crystal	case	functional	remark	result
clean tungsten (110) surface	reaction [C4H7O]* + Hf(MeCp)2Me(OMe) → Me* + [C4H7O]Hf(MeCp)2(OMe)* (Hf(MeCp)2Me(OMe) = methoxo(methyl)bis(methylcyclopentadienyl)hafnium) at a full inhibitor layer of butanal (bound by butanal → C4H7O* + ½ H2; 4.0 per nm²), 10 Pa gas pressure, 1.48 nm² cell	transition-state theory on optB88-vdW//r²SCAN+rVV10	not checked against measurements; from a constrained structure, not a true saddle; with estimated vibrations	log10(k/s⁻¹) from the adsorbed state at 250 °C -14.7
amorphous SiO2 surface with an OH density of 4.1 nm⁻²	reaction [C5H7O2]* + MoF6 → F* + [C5H7O2]MoF5* at a full inhibitor layer of acetylacetone (enol) (bound by Hacac → C5H7O2* + H*; 0.7 per nm²), 10 Pa gas pressure, 1.45 nm² cell	transition-state theory on optB88-vdW//r²SCAN+rVV10	not checked against measurements; an unconfirmed saddle; one patch of a glass that a learned potential made; the slab has a lower form; with estimated vibrations	log10(k/s⁻¹) from the adsorbed state at 400 °C 3.8
clean molybdenum (110) surface	reaction MoO2Cl2 → MoO2Cl2* (between the inhibitors) at a full inhibitor layer of butanoic acid (bound by nPrCOOH → C4H7O* + O* + ½ H2; 3.9 per nm²), 10 Pa gas pressure, 1.54 nm² cell	transition-state theory on optB88-vdW//r²SCAN+rVV10	not checked against measurements; a lower path may exist; from a constrained structure, not a true saddle; the inhibitors move aside, over an unknown barrier; the top may be a constrained point on the way into the layer; with estimated vibrations	log10(k/s⁻¹) from the adsorbed state at 400 °C 7.5
amorphous Al2O3 with 7.2 OH per nm²	reaction O-H* + Hf(MeCp)2Me2 → O-Hf(MeCp)Me2* + MeCpH (Hf(MeCp)2Me2 = dimethylbis(methylcyclopentadienyl)hafnium), 2.22 nm² cell, gas at 10 Pa	transition-state theory on ωB97M-V//r²SCAN+rVV10	r2SCAN+rVV10 missed its lab check on sticking probabilities; includes a surface proton's move; one patch of a glass that a learned potential made; the slab has a lower form; with estimated vibrations	log10(k/s⁻¹) from the adsorbed state at 250 °C 2.0